First-principles data

When gaseous MoCl3(PMe3)⁻ (quintet, anion of: trichloro(trimethylphosphine)molybdenum) is calculated with ωB97X-D3(BJ), the widest Cl–Mo–P angle is 177 °.

When gaseous MoCl4(PMe3)2⁺ (doublet, cation of: tetrachlorobis(trimethylphosphine)molybdenum) is calculated with ωB97X-D3(BJ), the widest Cl–Mo–P angle is 137 ° and the P–Mo–P angle is 140 °.